fluorine transfer from adsorbed CH3F to the Si-terminated (10-11) surface of hexagonal MoSi2 to form adsorbed CH3 / rev-vdW-DF2 (remark: not checked against measurements) / reaction energy (each species adsorbed separately) -2.12 eV
CoSi2(111) without adsorbates, its outer trilayer consisting of one Co plane between two Si planes, N atom (bonded to 2 C and Zr, and to Si of the surface; one of 3 alike) of intact adsorbed ZrCp(NMe2)3, θ = 0.91 nm⁻² / RPBE ΔSCF on r2SCAN+rVV10 geometries (remark: its lab check passed, but had no case like this) / core-level N 1s binding energy (from the Fermi level, calibrated to one measured line) 399.00 eV
dried non-crystalline SiO2 with strained, surface-exposed Si and free OH at an areal density of 1.4 nm⁻², Hf atom (in C3H9HfO3; bonded to 3 O, and to 3 O of the surface) of reacted Hf(OMe)4 (split into C3H9HfO3 (on O and Si) and CH3O (on Si)), θ = 0.69 nm⁻² / r2SCAN ΔSCF on r2SCAN+rVV10 geometries (remark: its lab check passed, but had no case like this; one small patch, and a learned potential made the glass; the surface is metastable, as it has a lower form; its calibration, in a metal, may not carry over; other products may be lower; less sure for a transition metal in a compound) / core-level Hf 4f7/2 binding energy (from the vacuum level of the adsorbate-free surface, calibrated to one measured line) 21.81 eV
gas-phase dissociative attachment (e + RuBr2(CO)2 → CO + RuBr2(CO)⁻) / B2GP-PLYP-D3(BJ)//ωB97X-D3(BJ) (remark: not checked against measurements) / thermochemical threshold energy at 0 K -1.46 eV
amorphous Al2O3 with 7.2×10¹⁴ OH/cm², reaction O-H* + MoCl5 → O-MoCl4* + HCl at a full inhibitor layer of HCOOH (bound by HCOOH + OH* → CHO2* + H2O; 4.5 per nm²), in-plane cell area 1.11 nm², pressure of the gas 10 Pa / transition-state theory on rev-vdW-DF2//r2SCAN+rVV10 (remark: not checked against measurements; an unconfirmed saddle; one patch of a glass that a learned potential made; other bonds change too; the slab has a lower form; with estimated vibrations) / log10 of the net rate per site in s⁻¹, ignoring competing reactions (250 °C) -11.8 / log10 of the net rate per site in s⁻¹, ignoring competing reactions (400 °C) -9.5 / log10 of the net rate per site in s⁻¹, ignoring competing reactions (550 °C) -8.0
inward diffusion of H at the W(110) surface, the most weakly bound atom of an adsorbed layer of 15.8 H atoms/nm² (9 per cell), with the others left on the surface, from its most stable site on the surface to that up to 2.15 Å deep / RPBE on rescaled rev-vdW-DF2 geometries (remark: not checked against measurements; the saddle leads to a state with another adatom moved) / overall barrier (without zero-point energy) 1.25 eV
TiSi in Pnma, 0.2 atomic percent excess silicon / PBEsol + transition-state theory with r2SCAN vibrations (remark: the same calculation in r2SCAN missed its lab check on diffusion in compounds; leaves out a mechanism that could be faster; a lower path may exist) / Arrhenius activation energy at 300 °C of the net-transport (not tracer) diffusivity of Ti (along a) 3.88 eV / log10 of the net-transport (not tracer) diffusivity of Ti in cm²/s at 100 °C (along a) -56.0 / log10 of the net-transport (not tracer) diffusivity of Ti in cm²/s at 300 °C (along a) -37.8 / log10 of the net-transport (not tracer) diffusivity of Ti in cm²/s at 400 °C (along a) -32.7
isolated slab with 6 metal-atom layers built from bulk ferroelectric Pca21 HfO2 in the (001) orientation, 1 by 2 cell, polar axis c, positive face takes up 2 OH⁻ and negative face an equal number of H⁺ per 52 Å² cell / r2SCAN+rVV10 (remark: not checked against measurements) / effective coordination number in cation layer 1 (counted from the polarization's positive face) 5.5 / effective coordination number in cation layer 2 (counted from the polarization's positive face) 6.8 / effective coordination number in cation layer 3 (counted from the polarization's positive face) 6.8 / effective coordination number in cation layer 4 (counted from the polarization's positive face) 6.8 / effective coordination number in cation layer 5 (counted from the polarization's positive face) 6.7 / effective coordination number in cation layer 6 (counted from the polarization's positive face) 5.4
am-InGaZnO4, Ga atom (with a share of the trapped electrons; neighbours O at 1.92, 1.94 and 1.94 Å; nearest metal Zn at 2.48 Å; 3.1 Å from the defect) at interstitial H (charge -1; as a hydroxyl; nearest metals Ga at 2.4 Å, Ga at 2.5 Å, Zn at 2.8 Å, Ga at 2.9 Å and Ga at 3.1 Å) / HSE06 on r2SCAN geometries (remark: such values missed their lab check; a learned potential made the glass; metals trap two of the electrons, and in HSE06 such forms are almost never as stable as charge +1) / quadrupole coupling C_Q of ⁷¹Ga -28.0 MHz / field-gradient asymmetry η 0.07
gas-phase reaction WOCl4 + SiH4 → W(O)HCl3 + SiH3Cl / ωB97M-V//PBE0-D3(BJ) (remark: not checked against measurements) / reaction enthalpy at 298 K -15.8 kJ/mol / Gibbs energy of reaction at 298 K and 1 bar -25 kJ/mol / Gibbs energy of reaction at 500 K and 1 bar -32 kJ/mol / Gibbs energy of reaction at 700 K and 1 bar -39 kJ/mol
the gas-phase dissociation CCl2Br → CCl2 + Br / ωB97M-V//ωB97X-D3(BJ) (remark: not checked against measurements) / bond dissociation energy at 0 K 2.11 eV
ZrO2 (polar orthorhombic, No. 29) doped with Al and Ta on 3.12% and 3.12% of the cation sites respectively, σ = 0, single SQS configuration, Zr30AlTaO64 / r2SCAN+rVV10 (remark: not checked against measurements) / lattice constant a 5.269 Å / lattice constant b 5.042 Å / lattice constant c 5.069 Å
RhAl in Pm-3m, F at a vacancy trap on the Al sublattice, F adjacent to 8 Rh and 6 Al, including the cost of creating the Al vacancy, relative to gas-phase F2 and pure aluminum / DFT-r2SCAN (remark: not checked against measurements) / solution energy (without zero-point energy) 1.41 eV / solution energy (with zero-point energy) 1.40 eV
Zn diffusion along the Σ5 (310)[001] symmetric tilt grain boundary in fcc Cu / DFT-PBEsol (remark: the same calculation in r2SCAN missed its lab check) / energy of the substitutional Zn above the most stable state of Zn there 0.00 eV / energy of the pair of substitutional Zn and a vacancy on Cu sites above the most stable state of Zn there 0.65 eV / energy of the Zn interstitial or interstitialcy above the most stable state of Zn there 0.30 eV
an adlayer of atomic H on Ni/Si-terminated NiSi(111), 1.16 nm² cell / rev-vdW-DF2 (remark: not checked against measurements) / mean formation energy per adsorbate (0.9 per nm², against H2(g)) -0.61 eV / mean formation energy per adsorbate (2.6 per nm², against H2(g)) -0.61 eV / mean formation energy per adsorbate (5.2 per nm², against H2(g)) -0.42 eV / mean formation energy per adsorbate (7.8 per nm², against H2(g)) -0.27 eV / mean formation energy per adsorbate (13.0 per nm², against H2(g)) -0.19 eV / mean formation energy per adsorbate (15.5 per nm², against H2(g)) -0.12 eV
a single Ni adatom on monolayer 1T-HfS2, unreacted with the surface / r2SCAN+rVV10 (remark: this method missed its lab check) / binding energy against the free atom (positive if bound) 4.22 eV
the gas-phase dissociation SiH2(OH)2 → SiH2(OH) + OH / B2GP-PLYP-D3(BJ)//ωB97X-D3(BJ) (remark: not checked against measurements) / bond dissociation energy at 0 K 5.56 eV
perovskite CaTiO3 with 1 Mg for Ti and 1 O vacancy in 8 formula units, lowest arrangement found, stress-free, space group P1 / r2SCAN+rVV10 (remark: not checked against measurements) / mean bond length of Ca 2.459 Å / shortest bond of Ca 2.263 Å / effective coordination number of Ca 7.3 / largest displacement of Ca from its ideal site 0.34 Å / mean bond length of Ti 1.942 Å / shortest bond of Ti 1.743 Å
cobalt cluster containing 6 atoms, supported on molybdenum(110), lowest-energy structure found, unreacted with the surface / r2SCAN+rVV10 (remark: this method missed its lab check; its magnetic state differs between methods; the reference is hcp Co, though this method puts fcc lower) / energy per atom relative to the bulk metal 0.31 eV
aqueous cleavage of the Si-C bond of Si(OH)3-C≡CH (a cluster model of a low-k film, as made or after a plasma) by HF, 3 extra explicit H2O, [etchant] = 1 M, associative pathway / ωB97M-V/SMD//B3LYP-D4 (remark: this method missed its lab check) / gas-phase electronic part of the Gibbs energy barrier at 25 °C 22.0 kJ/mol / continuum solvation part of the Gibbs energy barrier at 25 °C -3.8 kJ/mol / zero-point part of the Gibbs energy barrier at 25 °C 10.6 kJ/mol / thermal enthalpy part of the Gibbs energy barrier at 25 °C -2.5 kJ/mol / entropic (-TΔS) part of the Gibbs energy barrier at 25 °C 54.4 kJ/mol
CuInP2S6-type monolayer of CuInP2Se6, uniform polarization reversal at fixed lattice / DFT-PBEsol (remark: not checked against measurements) / switching barrier 62.8 meV per 10-atom cell
3C-SiC in F-43m, B on C's site next to B on C's site, in its lowest form at each charge / DFT-HSE06 (remark: not checked against measurements) / transition level above valence band (+1/0) 0.09 eV / pressure coefficient of the transition level's height above the valence band (+1/0) 0 meV/GPa / pressure coefficient of the transition level's depth below the conduction band (+1/0) -3 meV/GPa
gaseous Co(NMe2), name: (dimethylamido)cobalt / ωB97M-V//ωB97X-D3(BJ) (remark: a ground state's spin is unsure; spin-contaminated) / ground-state spin multiplicity 3
the aqueous conversion of [Cu(C4H4O4)(H2O)5] (octahedral, doublet, ligand bound by 1 carboxyl O) to [Cu(C4H4O4)(H2O)3] (square pyramidal, doublet, ligand bound by 2 carboxyl O), balanced by liquid water; ligand, in any protonation state: succinate / ωB97M-V/SMD//B3LYP-D4 with no outer waters (remark: not checked against measurements) / standard Gibbs energy change at 25 °C 0.7 kJ/mol